Calculated properties

* alpha-iron, +3% biaxial strain in the (110) plane: DFT (PBEsol) magnetization M 2.18 μB/atom; vs experiment: unstrained Fe (Im-3m): saturation moment per atom 2.22 μB (from saturation magnetisation)
* FeAu$_3$Cu [No. 15]: hybrid DFT (HSE06) magnetization M 0.69 μB/atom
* TiPtIn [No. 189]: AM05 magnetization M 0.00 μB/atom
* Mo$_3$VS$_8$ [No. 187], at 4.5 GPa: rev-vdW-DF2 magnetization M 0.04 μB/atom
* Mn$_3$Fe$_2$Ni [No. 156]: DFT (PBEsol) magnetization M 0.38 μB/atom
* NbCrPt$_6$ [No. 123]: MVS magnetization M 0.49 μB/atom
* TaRhCoCd [I-4m2], on the lattice of TaRhCoZn: DFT (PBEsol) magnetization M 0.00 μB/atom
* KFeSe2 [C2/c], -0.75% biaxial strain in the (001) plane: DFT (r2SCAN) magnetization M 0.00 μB/atom
* LuNi7O12 [Im-3]: DFT (PBEsol) magnetization M 0.09 μB/atom
* Ca$_2$Fe$_2$Cu [No. 71]: PBEsol+SOC (remark: not the ground state) magnetization M 0.85 μB/atom
* WRu$_2$Co [No. 166], on the lattice of WMo2Co: DFT (r2SCAN) magnetization M 0.75 μB/atom
* Ni7Ge [Fm-3m]: DFT (PBEsol) magnetization M 0.34 μB/atom
* Mn$_6$ZnSnN$_2$ [No. 123]: MS1 magnetization M 1.88 μB/atom
* HfFe$_2$In [No. 123], on the lattice of TiFe2In: DFT (r2SCAN) (remark: doubtful: it relaxed to a cell whose proportions differ from the given one's by over 8%) magnetization M 0.91 μB/atom
* TaCoCu$_2$Al$_4$ [No. 123]: MS-PBEl magnetization M 0.19 μB/atom
* NiTi [No. 157]: DFT (PBEsol) magnetization M 0.00 μB/atom
* PtNi$_7$ [No. 187], +1.5% uniaxial strain along [11-20]: BLYP magnetization M 0.58 μB/atom
* Pt$_5$Ni$_7$ [No. 47]: DFT (PBEsol) magnetization M 0.52 μB/atom
* Ba2CaRuO6 [I4/m]: DFT (PBEsol) (remark: not the ground state) magnetization M 0.19 μB/atom
* Fe3Pd3Mn2 [Pmmm], +1.6% biaxial strain in the (001) plane: DFT (r2SCAN) (remark: not the ground state) magnetization M 2.29 μB/atom
* AgNi$_2$IO$_6$ [No. 146], +2% biaxial strain in the (0001) plane, other dimensions held: HISS (remark: not the ground state) magnetization M 0.40 μB/atom
* Ni$_2$Cu$_2$Zn [No. 166]: r²SCAN+rVV10 magnetization M 0.24 μB/atom
* VPtS$_3$Se [No. 156], spins alternating (10-10) planes: M06-SX magnetization M 0.03 μB/atom
* vanadium dioxide [No. 42], on the lattice of TaO2: r²SCAN+D3(BJ) magnetization M 0.33 μB/atom